Calculated properties

We ran DFT (PBEsol) on tetragonal Y$_{5}$SbTe$_{4}$ [I4/m] and found that its calculated density is 6.33 g/cc, its formation energy ΔE$_{cp}$ relative to the most competing phases is 16 meV/atom and its total DOS at the Fermi energy is 0.54 per eV per atom.
When rhombohedral ordered MgTe$_{0.25}$Se$_{0.75}$ [R-3m] is calculated with the study of doping limits (r2SCAN+rVV10, against HSE06's band edges), the Fermi-level limit for hole doping, measured upward from the top of the valence band is -0.46 eV and the n-type doping limit (E$_{CBM}$ − E$_{F}$) is -0.45 eV.
When hexagonal NiErAs [P6$_{3}$/mmc] is calculated with r2SCAN meta-GGA, the calculated density is 9.50 g/cc, the formation energy ΔE$_{cp}$ relative to the most competing phases is 28 meV/atom and the total DOS at the Fermi energy is 0.33 per eV per atom.
When monoclinic Pt$_{3}$K$_{2}$O$_{8}$ [C2/m] is calculated with r2SCAN meta-GGA, the bulk modulus B is 72 GPa.